Q: What does r2SCAN+D3(BJ) give for monoclinic Cu2Ga2Se2TeS (space group C2) (remark: doubtful: it includes the strain energy of another functional's geometry)?
A: The mixing enthalpy with respect to I212121 CuGaSeTe and I212121 CuGaSeS is 3.723 meV per atom.